{"compound": "hexagonal Sr₃PdSn₃Bi₂", "space_group": "P6̄2m", "method": "r2SCAN+rVV10", "density of states at the Fermi energy including spin-orbit interaction [per eV per atom]": 0.44}
{"compound": "hexagonal Nb₄AuSnC₂", "space_group": "P6̄m2", "method": "DFT (r2SCAN)", "density of states at the Fermi energy including spin-orbit interaction [per eV per atom]": 0.46}
{"compound": "orthorhombic LaSn₂Bi₃", "space_group": "Pmc2₁", "method": "r2SCAN+rVV10", "density of states at the Fermi energy including spin-orbit interaction [per eV per atom]": 0.33}
{"compound": "Ag3Au4Sn2", "space_group": "P-1", "method": "DFT (r2SCAN)", "density of states at the Fermi energy including spin-orbit interaction [per eV per atom]": 0.23}
{"compound": "tetragonal MnPd₄Au₄", "space_group": "I4/mmm", "method": "DFT (r2SCAN)", "density of states at the Fermi energy including spin-orbit interaction [per eV per atom]": 0.33}
{"compound": "tetragonal Ti₅B₂Bi", "space_group": "I4/mcm", "method": "DFT (r2SCAN)", "density of states at the Fermi energy including spin-orbit interaction [per eV per atom]": 0.88}
{"compound": "LaIr2SnAs", "space_group": "P4/nmm", "method": "DFT (r2SCAN)", "density of states at the Fermi energy including spin-orbit interaction [per eV per atom]": 0.33}
{"compound": "monoclinic PdPtSn", "space_group": "P2₁/m", "method": "DFT (r2SCAN)", "density of states at the Fermi energy including spin-orbit interaction [per eV per atom]": 0.27}